First-principles data

amorphous HfO2 with 6.7 F/nm², ligand transfer F* + Ga(NMe2)3 → NMe2* + GaF(NMe2)2, which hands NMe2 to a top Hf atom (originally bonded to 5 F and 1 O), 1.19 nm² cell / HSE06-D3(BJ)//r2SCAN+rVV10 (remark: not checked against measurements; one patch of a glass that a learned potential made; the product has a lower form; the surface is metastable, as it has a lower form) / reaction energy ΔE = E(separated products) − E(separated reactants) 0.31 eV / desorption energy of the volatile product 1.40 eV
single B-for-Ta substitution 3.3 Å under the terminating Si plane of TaSi2(10-12), B relaxes off the site / rev-vdW-DF2 (remark: this method missed its lab check on pure metals; metastable, as the impurity lies lower away from the site) / ΔE_sub (B from BH3(g) − 3/2 H2(g), Ta to Ta(s)) 2.67 eV
gas-phase ion-pair formation e⁻ + W(OMe) → W⁺ + OCH3⁻ + e⁻ / PBE0-D3(BJ)//ωB97X-D3(BJ) (remark: not checked against measurements; a ground state's spin is unsure) / Eth (thermochemical, 0 K) 9.98 eV
wurtzite GaN doped with 4.17% La on the cation sites, stress-free, one quasi-random Ga46La2N48 cell, single domain / r2SCAN+rVV10 (remark: not checked against measurements) / piezoelectric tensor component e33 0.85 C m⁻² / piezoelectric tensor component e31 -0.46 C m⁻² / piezoelectric tensor component e15 -0.37 C m⁻² / e31,eff of a substrate-clamped thin film -0.69 C m⁻²
aqueous oxidation of the Si-Si bond of SiH2(OH)-SiH2CH3 (a cluster model of carbon-doped silicon) by peracetic acid, 3 further explicit waters, etchant at 1 mol/L, multistep oxidation / PBE0-D3(BJ)/SMD//B3LYP-D4 (remark: this method missed its lab check) / ΔG‡(25 °C, largest rise from reactants or any earlier minimum) 69.8 kJ mol⁻¹ / per-bond log10 TST rate (rate in s⁻¹) for 1 M etchant at T = 25 °C 0.6
InGaZnO4 in the amorphous phase, O atom (neighbours Ga at 1.87 Å (which has 3 O), In at 2.10 Å (5 O), Zn at 2.10 Å (5 O), Ga at 2.11 Å (5 O); 3.08 Å from the defect) at an O vacancy (charge +1; the missing O was bonded to 2 Ga and 1 Zn; nearest metals Ga at 1.7 Å, Zn at 1.9 Å, In at 2.8 Å, Ga at 2.8 Å and In at 3.4 Å) / HSE06 on r2SCAN geometries (remark: not checked against measurements; a learned potential made the glass; this form is never the stable one in HSE06) / ¹⁷O Fermi contact term -37.4 MHz / principal value of A(¹⁷O) with the smallest magnitude -25.6 MHz / ¹⁷O hyperfine coupling Ayy (intermediate-magnitude principal value) -25.8 MHz / largest-magnitude principal value of the ¹⁷O hyperfine tensor -60.7 MHz
the aqueous cleavage of the Ta-O bond of TaO(OH)2-OTaO(OH)2 (a cluster model of Ta2O5) by HF2⁻, 3 further explicit waters, etchant at 1 mol/L, a path on which the metal first binds the new group / LC-ωPBE-D3(BJ)/SMD//B3LYP-D4 (remark: this method missed its lab check; no saddle was found, so a constrained structure stands in for it; includes the metal's uptake of water; the metal may hold too few waters; forms with a further bridge, which can be much lower, were left out) / Gibbs free energy of the fourth transition state (Ta-O bond cleavage) relative to the separated reactants at 25 °C -70.6 kJ mol⁻¹
H transfer from adsorbed H2O to adsorbed acac, giving Hacac* + OH*, on Rh(211), Hacac: acetylacetone (enol), acac: acetylacetonate / rev-vdW-DF2 (remark: not checked against measurements) / reaction energy E_rxn, non-interacting separate adsorbates -0.24 eV